formula  space group  system  functional  result  measured
NpAs2  P4/nmm  -  HISS  average DOS within approximately ±0.4 eV of the Fermi level 0.272 states/eV per atom; near-E_F spin polarization 4.90 %; maximum local spin moment 2.942 μB  ordered moment 1.45 μB (single crystal, for Np, ferromagnetic phase below 18 K, moments along c, neutron diffraction)
Sr5BiAs2  Fmmm  arsenic-site germanium, 1-in-8 replacement  SOGGA11  average DOS within approximately ±0.4 eV of the Fermi level 0.304 states/eV per atom  -
Ga3B5N4As4  Cm  neutral arsenic on the gallium site (next to 1 N), 32-site supercell  r2SCAN  maximum host-atom displacement 0.487 Å  -
Y2PtZn3  Pmm2  zinc-site aluminum (next to 2 Pt and 1 Zn), 1-in-24 replacement  PET-OMat-S (machine-learned potential)  substitution energy -0.28 eV  -